tetragonal HfZrPdZn [P4mm] by HSE06 → density of electronic states g(E) within roughly 0.2 eV on either side of the Fermi level 0.676 states/eV per atom, mean Fermi velocity ⟨vF⟩ 3.643 10⁵ m/s
hexagonal ZrTaAlC [P6_3mc], on the lattice of TiTaAlC by HISS+SOC → density of electronic states g(E) within roughly 0.2 eV on either side of the Fermi level 0.235 states/eV per atom
rock salt indium monoarsenide, -4.5% uniaxial strain along [110] by optB88-vdW → density of electronic states g(E) within roughly 0.2 eV on either side of the Fermi level 0.588 states/eV per atom, mean Fermi velocity ⟨vF⟩ 7.783 10⁵ m/s, stress along the uniaxial loading direction (positive for tension) -2.758 GPa
Ta2W3Ni [R-3m] by LDA → density of electronic states g(E) within roughly 0.2 eV on either side of the Fermi level 1.245 states/eV per atom
rhombohedral Sc2In2S [R-3m], -1% uniaxial strain along [11-20] by PBEsol → density of electronic states g(E) within roughly 0.2 eV on either side of the Fermi level 0.641 states/eV per atom, E(ε) − E(0) 0.584 meV atom⁻¹, stress along the uniaxial loading direction (positive for tension) -0.794 GPa
tetragonal CaPtSiGe2 [I4mm], +2.4% biaxial strain in the (110) plane, other dimensions held by HSE06 → density of electronic states g(E) within roughly 0.2 eV on either side of the Fermi level 0.273 states/eV per atom, E(ε) − E(0) 14.55 meV atom⁻¹, mean in-plane normal stress in the tension-positive convention 4.853 GPa
ZrAlZn [I4mm] by PBEsol → density of electronic states g(E) within roughly 0.2 eV on either side of the Fermi level 0.580 states/eV per atom, mean Fermi velocity ⟨vF⟩ 4.651 10⁵ m/s, GH 37.98 GPa, modulus of elasticity (Hill average) 101.6 GPa, C11 150.6 GPa, C12 83.67 GPa
Ti4Rh [R-3m] by vdW-DF-C09 → density of electronic states g(E) within roughly 0.2 eV on either side of the Fermi level 1.077 states/eV per atom
tetragonal CaMgCu [I4mm] by r2SCAN (remark: doubtful) → density of electronic states g(E) within roughly 0.2 eV on either side of the Fermi level 0.521 states/eV per atom
tetragonal MnFe2Co3 [P4/mmm], -1.2% biaxial strain in the (110) plane by HSE06 → density of electronic states g(E) within roughly 0.2 eV on either side of the Fermi level 0.201 states/eV per atom, spin polarization near the Fermi level -5.03 %, largest local magnetic moment (spin contribution) 3.637 μB, E(ε) − E(0) 4.106 meV atom⁻¹, mean in-plane normal stress in the tension-positive convention -4.569 GPa
tetragonal RhAg4 [I4/m], +2.4% uniaxial strain along [001] by MS0 → density of electronic states g(E) within roughly 0.2 eV on either side of the Fermi level 0.492 states/eV per atom, E(ε) − E(0) 2.238 meV atom⁻¹, stress along the uniaxial loading direction (positive for tension) 1.958 GPa
Ca2RhCuN [P4/mmm] by r2SCAN+D3(BJ)-ATM → density of electronic states g(E) within roughly 0.2 eV on either side of the Fermi level 0.393 states/eV per atom